formula  space group  system  functional  remark  result
Ba2CuO2I  C2/m  -  PBE  -  net magnetic moment μ 0.00 Bohr magnetons per atom
Y4Te3S4  C2/m, monoclinic  -  r2SCAN  -  volume per atom 27.9 Å3/atom
K3ZnF5  P4/mmm, tetragonal  -  HSE06  -  calculated minimum direct band gap 7.66 eV
Y5Pd2Pb  I4/mcm, tetragonal  -  r2SCAN  -  enthalpy of formation -0.70 eV atom⁻¹
diamond (C) synthesized at 1700 °C with boron doping at a level of 10^19 cm⁻³  -  -  VASP (PBEsol)  -  log₁₀ of the free-hole density nh in cm⁻³ 17.73; log₁₀ of the solubility C_sol in cm⁻³ 20.32; chemical potential excess over saturation -1.09 eV
AlSbO4 (aluminum antimonate)  P2/c, monoclinic  (11-1) facet  r2SCAN+rVV10  -  IP 7.45 eV
NpNi5  P6/mmm, hexagonal  -  r2SCAN  -  net magnetic moment μ 0.30 Bohr magnetons per atom
chalcopyrite CaGeN2  -  ion: Cu, by: interstitial, directions: 1  r2SCAN (on a learned potential's structures, which DFT didn't relax again where its forces were small, with any size correction from that potential's own relaxations)  -  migration energy of interstitial copper 0.45 eV
Li4CuCl5  I4/m, tetragonal  -  r2SCAN+rVV10  -  net magnetic moment μ 0.00 Bohr magnetons per atom
Na3DyCl6  P21/c, monoclinic  -  r2SCAN+rVV10  -  calculated density 3.04 g cm⁻³; formation energy ΔEcp relative to the most competing phases 7 meV/atom
LaIrSi  I41md, tetragonal  (112) facet  PET-MAD (on structures that it relaxed, not DFT)  -  MLIP activation barrier Ea for N2 dissociation from the gas phase at MLIP-optimized geometries 0.31 eV; MLIP activation barrier Ea for dissociation of adsorbed N2 at MLIP-optimized geometries 1.10 eV
double perovskite Ba2CdTeO6  -  -  r2SCAN+rVV10  -  calculated density 7.00 g cm⁻³; formation energy ΔEcp relative to the most competing phases -77 meV/atom; cohesive energy Ec 4.79 eV atom⁻¹
Cu: the Cu(111) surface with 2 Cu and 1 Si added, structure dcd416  -  -  Ours   (PBEsol)  -  net change in energy since the start -0.54 eV
CaMnCuP2  P3m1, trigonal  -  r2SCAN+rVV10  -  maximum atomic magnetic moment μ_max 3.45 μ_B; μ_0M_s 0.00 T; unsigned degree of spin polarisation at EF 0.0 %; energetic preference for ferromagnetism over the lowest-lying alternative ordering -55 meV per magnetic atom
Zr3AuO  Cmcm, orthorhombic  -  r2SCAN  -  calculated density 9.24 g cm⁻³; formation energy ΔEcp relative to the most competing phases -11 meV/atom; cohesive energy Ec 6.12 eV atom⁻¹; density of states at the Fermi energy 0.65 per eV per atom
GaAs, doped with 10^18.85 cm⁻³ Be, grown at 1000 °C with anion share 0.25  -  -  Ours   (r2SCAN)  an upper limit  common logarithm of the compensating charge per cubic centimetre 12
PtCu  Pm-3m, cubic  compare: structure  LDA against the same structure  -  LDA energy relative to the lower-energy structure reported for its trial 60 meV/atom
CuCr2O7  C2  -  r2SCAN+U  the magnetic order is undecided  net magnetic moment μ 0.10 Bohr magnetons per atom
Zr(HPO3)2 (zirconium phosphite)  P-3, trigonal  -  r2SCAN+rVV10  -  calculated minimum direct band gap 5.02 eV
Tl2MgS2  Ibam, orthorhombic  (100) facet  r2SCAN+rVV10  -  surface energy γ 0.39 J/m^2
In3SnCl5  Pc, monoclinic  (111) facet  r2SCAN+rVV10  -  surface energy γ 0.18 J/m^2
Ni4Ga5Sn  P3m1, trigonal  (0001) facet, no spin  r2SCAN  -  surface energy γ 1.08 J/m^2
RbNdTi2O6  P4/mmm, tetragonal  -  r2SCAN  -  volume per atom 15.4 Å3/atom
half-Heusler ZrRuSb  -  -  r2SCAN+rVV10  -  enthalpy of formation -0.65 eV atom⁻¹
CdTe, doped with 10^19.9 cm⁻³ Na, grown at 1000 °C with anion share 1  -  -  VASP (PBEsol)  -  log₁₀ of the free-hole density nh in cm⁻³ 19.52; common logarithm of the compensating charge per cubic centimetre 19.09
Si-doped AlGaN (30% Al, [Si] = 10^19 cm⁻³) grown at 1150 °C with Δμ(N) = −1 eV  -  -  Ours   (r2SCAN, Freysoldt)  the most electrons that any dose of the donor gives  log₁₀ of the upper limit on doping in cm⁻³ 20.04
Si: silicon with 1 O and 1 H added, and 1 Si removed, in charge state −1, structure 4f18a9  -  -  Ours   (PBEsol)  -  net change in energy since the start -0.98 eV
Ca4CdO5  I4/m, tetragonal  -  r2SCAN+rVV10  -  enthalpy of formation -2.90 eV atom⁻¹
kyawthuite (bismuth antimonate)  C2/c, monoclinic  -  r2SCAN  -  calculated density 8.31 g cm⁻³; formation energy ΔEcp relative to the most competing phases -73 meV/atom; cohesive energy Ec 4.21 eV atom⁻¹
350 °C-annealed GaSb with an AlSb content of 40% and beryllium doping of 10^17.3 cm⁻³ (growth conditions: 400 °C, anion share 0.65, 10^−3 bar hydrogen)  -  -  VASP (PBEsol with hybrid band edges)  an upper limit  common logarithm of the compensating charge per cubic centimetre 12
TmNi2Ge2  I4/mmm, tetragonal  -  r2SCAN  4f moments left out  net magnetic moment μ 0.00 Bohr magnetons per atom
Rb2ScAlGe2  P-4m2, tetragonal  -  r2SCAN  -  volume per atom 29.2 Å3/atom